DFT results

Task: estimate the r2SCAN+rVV10 shifted to the HSE06 gap result for Na₃PaPu₃Se₈ (sodium protactinium plutonium selenide) in R3̄m.
Answer: refractive index at long wavelengths 2.44, electronic permittivity 5.97, refractive index at 589 nm 2.16, birefringence at long wavelengths 0.382, birefringence at 589 nm 0.220 and onset of direct absorption at 1 per μm 1.73 eV

Task: estimate the r2SCAN meta-GGA result for hR24-tungsten triboride.
Answer: mean Bader charge (W) 1.35 e and mean Bader charge (B) -0.45 e

Q: What does HSE06 hybrid DFT give for Cs2KCuCl6 in Fm-3m?
A: The computed least direct gap is 1.93 eV.

Task: estimate the r2SCAN+SOC result for CsTaPS₆ in P2₁/c.
Answer: r2SCAN gap with the coupling 1.92 eV

Q: What does r2SCAN+rVV10 give for Na2BiSnCl8 in P2/m?
A: The hole mass (along [101]) is 3.5 m_e, the hole mass (along b) is 14 m_e and the hole mass (at 2° from [10−1]) is 22 m_e.

Q: What does r2SCAN meta-GGA give for TiCo₅Ga₂ intermetallic in I4/mmm?
A: The field gradient Vzz (Ti) is 1.21 ×10²¹ V/m², the field gradient's asymmetry (Ti) is 0.00, the quadrupole coupling size (Ti) is 7.25 MHz, the highest NQR line (Ti) is 1.55 MHz, the field gradient Vzz (Ga) is -3.58 ×10²¹ V/m² and the field gradient's asymmetry (Ga) is 0.00.

Q: What does r2SCAN meta-GGA give for Y₃Sc₂In₃ intermetallic in Immm?
A: The absorption of a small sphere in water (400 to 700 nm) is 16 μm²/μm³ and the absorption of a small sphere in water (700 to 1350 nm) is 4.9 μm²/μm³.

Q: What does r2SCAN meta-GGA give for La6Pd2C in P21/c?
A: The plasma frequency is 1.63 eV, the rms Fermi velocity is 1.81 ×10⁵ m/s, the resistivity times mean free path is 36.4 ×10⁻¹⁶ Ω m², the lowest plasma frequency is 1.53 eV, the highest plasma frequency is 1.70 eV and the resistivity times mean free path along best axis is 32.6 ×10⁻¹⁶ Ω m².

Task: estimate the r2SCAN+U+rVV10 result for FrVOCl₄ in C2.
Answer: shear modulus 5.8 GPa, Young's modulus 15.2 GPa, Poisson ratio 0.31, density 3.76 g/cm³, hydrostatic bulk modulus 12.8 GPa and universal anisotropy index 4.3

Task: estimate the r2SCAN+SOC result for BaSb₂Se₄ in Cmcm.
Answer: valence spin splitting 0.00 meV, valence spin splitting coefficient α 0.00 eV Å, conduction spin splitting 0.00 meV and conduction spin splitting coefficient α 0.00 eV Å

Task: estimate the r2SCAN meta-GGA result for W5RuIr4 in P4/mmm.
Answer: shear modulus 193 GPa, Young's modulus 491 GPa, Poisson ratio 0.27, density 20 g/cm³, hydrostatic bulk modulus 354 GPa and universal anisotropy index 0.72

Task: estimate the r2SCAN meta-GGA result for SnGeSi2 in I-42d.
Answer: hole mass (in the ab plane) 0.27 m_e and hole mass (along c) 0.26 m_e

Task: estimate the r2SCAN+SOC result for NiP₂O₇ in R3̄.
Answer: valence spin splitting 0.00 meV, valence spin splitting coefficient α 0.00 eV Å, conduction spin splitting 0.00 meV and conduction spin splitting coefficient α 0.00 eV Å

Task: estimate the r2SCAN meta-GGA result for K₂U₂MoO₁₀ (potassium uranium molybdenum oxide) in P2₁/c.
Answer: distance to the next valence band 0.00 eV

Q: What does r2SCAN+U+rVV10 give for Sr3Fe2O5Br2 in I4/mmm?
A: The mean electron effective mass is 30.00 m_e.

Task: estimate the r2SCAN meta-GGA result for La6AlSi2 in Immm.
Answer: elastic constant (C11) 70.5 GPa, elastic constant (C12) 24.5 GPa, elastic constant (C13) 29.1 GPa, elastic constant (C22) 79.3 GPa, elastic constant (C23) 26.2 GPa and elastic constant (C33) 65.0 GPa